At the r²SCAN level, BiScIrO6 [P-31c] shows a n(Ir 5d) per atom summed over filled states of 6.1, a VBM-referenced center of mass of the occupied Ir 5d partial DOS of -5.31 eV, a n(O 2p) per atom summed over filled states of 4.9 and a VBM-referenced center of mass of the occupied O 2p partial DOS of -3.51 eV.

According to r²SCAN, YAuAl [P-62m] has a n(Y 4d) per atom summed over filled states of 2.1, an occupied Y 4d band center relative to the Fermi level of -2.49 eV, a n(Au 5d) per atom summed over filled states of 9.5, an occupied Au 5d band center relative to the Fermi level of -5.43 eV, a n(Al 3p) per atom summed over filled states of 2.5 and an occupied Al 3p band center relative to the Fermi level of -2.77 eV.